First-principles data

Crystal; Space group; Functional; Result
Ca3Rh4In4; I-43m; r²SCAN; "field gradient Vzz (Ca) -4.34 ×10²¹ V/m²; field gradient's asymmetry (Ca) 0.00; quadrupole coupling size (Ca) 4.28 MHz; highest NQR line (Ca) 0.917 MHz; field gradient Vzz (Rh) -3.91 ×10²¹ V/m²; field gradient's asymmetry (Rh) 0.00"
RaGaAlO4; P321; r²SCAN; "field gradient Vzz (Al) 0.92 ×10²¹ V/m²; field gradient's asymmetry (Al) 0.00; quadrupole coupling size (Al) 3.25 MHz; highest NQR line (Al) 0.976 MHz"
Zn13In intermetallic; Fm-3c; r²SCAN; field gradient Vzz (In) 0.00 ×10²¹ V/m²
AcInIO6; P312; r²SCAN; "field gradient Vzz (In) 5.58 ×10²¹ V/m²; field gradient's asymmetry (In) 0.00; quadrupole coupling size (In) 104 MHz; highest NQR line (In) 17.4 MHz; field gradient Vzz (Ac) -15.8 ×10²¹ V/m²; field gradient's asymmetry (Ac) 0.00"
Au3Br3ORb8; R-3m; r²SCAN+rVV10; "field gradient Vzz (O) 0.61 ×10²¹ V/m²; field gradient's asymmetry (O) 0.00; quadrupole coupling size (O) 0.375 MHz; highest NQR line (O) 0.112 MHz; field gradient Vzz (Br) 1.30 ×10²¹ V/m²; field gradient's asymmetry (Br) 0.15"
MnZn5 intermetallic; Cmmm; r²SCAN; "field gradient Vzz (Mn) 1.52 ×10²¹ V/m²; field gradient's asymmetry (Mn) 0.17; quadrupole coupling size (Mn) 12.1 MHz; highest NQR line (Mn) 3.62 MHz"
potassium lanthanum silver sulfide (KLa2AgS4); Cmcm; r²SCAN+rVV10; "field gradient Vzz (La) 3.15 ×10²¹ V/m²; field gradient's asymmetry (La) 0.27; quadrupole coupling size (La) 15.7 MHz; highest NQR line (La) 3.34 MHz"
Ca2Sn3 intermetallic; Cmce; r²SCAN; "field gradient Vzz (Ca) -0.46 ×10²¹ V/m²; field gradient's asymmetry (Ca) 0.57; quadrupole coupling size (Ca) 0.458 MHz; highest NQR line (Ca) 0.095 MHz"
K2O10Si3Sr3; C2/c; r²SCAN; "field gradient Vzz (K) 0.66 ×10²¹ V/m²; field gradient's asymmetry (K) 0.96; quadrupole coupling size (K) 0.967 MHz; highest NQR line (K) 0.552 MHz"
cesium arsenide (Cs3As); P63cm; r²SCAN+rVV10; "field gradient Vzz (As) -1.66 ×10²¹ V/m²; field gradient's asymmetry (As) 0.67; quadrupole coupling size (As) 12.5 MHz; highest NQR line (As) 6.68 MHz"
AlGaNi2Rh2Ti2; P-4m2; r²SCAN; "field gradient Vzz (Ni) -4.09 ×10²¹ V/m²; field gradient's asymmetry (Ni) 0.16; quadrupole coupling size (Ni) 16.0 MHz; highest NQR line (Ni) 8.05 MHz; field gradient Vzz (Rh) -3.78 ×10²¹ V/m²; field gradient's asymmetry (Rh) 0.16"
actinium iron cobalt silicide (Ac2Fe3CoSi4); P-4m2; r²SCAN; "field gradient Vzz (Ac) -23.0 ×10²¹ V/m²; field gradient's asymmetry (Ac) 0.10; field gradient Vzz (Co) 1.07 ×10²¹ V/m²; field gradient's asymmetry (Co) 0.75; quadrupole coupling size (Co) 10.9 MHz; highest NQR line (Co) 2.19 MHz"
strontium oxide (SrO2); P42/mnm; r²SCAN; "field gradient Vzz (Sr) 9.19 ×10²¹ V/m²; field gradient's asymmetry (Sr) 0.61; quadrupole coupling size (Sr) 67.8 MHz; highest NQR line (Sr) 10.9 MHz; field gradient Vzz (O) 29.2 ×10²¹ V/m²; field gradient's asymmetry (O) 0.05"
CsLiO5Si2; P21; r²SCAN; "field gradient Vzz (Cs) 10.2 ×10²¹ V/m²; field gradient's asymmetry (Cs) 0.55; quadrupole coupling size (Cs) 0.848 MHz; highest NQR line (Cs) 0.176 MHz; field gradient Vzz (Li) 0.25 ×10²¹ V/m²; field gradient's asymmetry (Li) 0.48"
SrMg2IrGa intermetallic; P4/mmm; r²SCAN; "field gradient Vzz (Sr) -1.25 ×10²¹ V/m²; field gradient's asymmetry (Sr) 0.00; quadrupole coupling size (Sr) 9.19 MHz; highest NQR line (Sr) 1.53 MHz; field gradient Vzz (Mg) -4.82 ×10²¹ V/m²; field gradient's asymmetry (Mg) 0.29"
ZnHfN2; I-42d; r²SCAN; "field gradient Vzz (Zn) -0.089 ×10²¹ V/m²; field gradient's asymmetry (Zn) 0.00; quadrupole coupling size (Zn) 0.263 MHz; highest NQR line (Zn) 0.079 MHz; field gradient Vzz (Hf) -7.30 ×10²¹ V/m²; field gradient's asymmetry (Hf) 0.00"